Simulation summary

According to PBEsol, pseudomorphic vanadium on zinc (0001) (remark: the same calculation in r2SCAN+rVV10 missed its lab check on wetting) has a formation energy per atom of monolayer 1 relative to the unstrained bulk metal (negative = wetting) of 1.14 eV, a formation energy per atom of monolayer 2 relative to the unstrained bulk metal of -0.02 eV, a formation energy per atom of monolayer 3 relative to the unstrained bulk metal of 0.13 eV, a Δγ = (EML/sub − E_sub − N E_bulk)/A of 3.13 J m⁻² and an E_buried − E_overlayer per film atom, for the first monolayer under the top substrate layer of -0.60 eV.